Simulation summary

With PET-MAD-S 1.6 (machine-learned potential), we obtain for AgAuBa2Mg4Si2 (Amm2) a transverse speed of sound in a polycrystal of 2.345 km/s and an elastic Debye temperature of 265.7 K.
Calculations on Ag3PdSb4Sr2 (P-4m2) with r²SCAN+SOC yield a density of states within about 0.4 eV of the Fermi level of 0.364 states/eV per atom.
With DFT (LDA), we obtain for a Te-for-Sb substitution (Te_Sb) (site 2 of 2) in ordered GaAs0.75Sb0.25 (Cm) (1 in 6) a calculated gap between filled and empty levels of 0.000 eV.
With TM, we obtain for a 2D sheet of TaTe8V3 (R-3m) (1 layer) a work function of 4.68 eV.